| Crystal | Symmetry | Theory | Calculated band gap [eV] |
|---|---|---|---|
| tetragonal LiFeSe$_2$O$_6$ | I$\bar{4}$2d | HSE06 | 3.88 |
| monoclinic Ti$_4$Y$_3$LaO$_{12}$ | Pm | r2SCAN+U | 1.12 |